Simulation summary

Co3Mo2Al (P4/mmm) / rSCAN (remark: doubtful: it includes the strain energy of another functional's geometry) / E_form -0.09 eV atom⁻¹
Sr4AuIn3 (Pmm2) / HSE12 / N(E) within ~0.2 eV of EF 0.503 states/eV per atom